Simulation summary

Q: What does r2SCAN give for Ge4 Sc2 Zr3 [P2_1/c]?
A: The calculated band gap is 0.00 eV.

Task: estimate the r2SCAN result for a (10-12)-oriented surface of Ga3 Hf5 [P6_3/mcm].
Answer: γ_surf 1.91 J m⁻²

Q: What does r2SCAN give for a (0001)-oriented surface of N1 Si1 Ti2 [P6_3/mmc] (slab: large)?
A: The meta-GGA (r2SCAN) adsorption energy for *F is -3.03 eV.

Q: What does r2SCAN0 give for ZrSnO4 [Cmmm]?
A: The enthalpy of formation is -2.80 eV per atom.

Q: What does r2SCAN+rVV10 give for Ag2 K1 Nb1 Se4 [Ama2]?
A: The mass density is 4.74 g/cm^3, the energy above the lowest-energy combination of other phases is 20 meV per atom and the cohesive energy Ec is 3.83 eV per atom.

Task: estimate the r2SCAN result for a (10-12)-oriented surface of C14 WFe2.
Answer: γ_surf 2.91 J m⁻²

Task: estimate the BEEF-vdW, on RPBE's structures result for a (111)-oriented surface of Ge1 La2 Pt3 [Pmm2].
Answer: energy of adsorption Ead of hydrogen at the BEEF-vdW level -0.09 eV

Task: estimate the r2SCAN result for Zr12Sn3RuO32 [R3m].
Answer: B0 226 GPa

Q: What does r2SCAN give for ZrPtSn [F-43m]?
A: The mass density is 10.37 g/cm^3, the energy above the lowest-energy combination of other phases is -267 meV per atom and the cohesive energy Ec is 6.03 eV per atom.

Task: estimate the r2SCAN+rVV10 result for Si3AsTe6 [P21/m].
Answer: G 14 GPa and Young's modulus 35 GPa

Task: estimate the HSE06 result for NdCrO4 [I41/amd].
Answer: enthalpy of formation -2.55 eV per atom

Q: What does r2SCAN+rVV10, against HSE06's band edges give for P_Si in orthorhombic silicon diselenide?
A: The depth of the defect's deepest level from the nearer band edge is 1.28 eV, the dopant donor ionization energy EC − ED is 1.34 eV and the acceptor ionization energy ΔEA from the valence band edge is 1.62 eV.